crystal	symmetry	case	method	RMS displacement of Na along one axis at 298 K (r2SCAN) [Å]
orthorhombic perovskite NaTaO3	Pnma	element: Na	r2SCAN, harmonic	0.117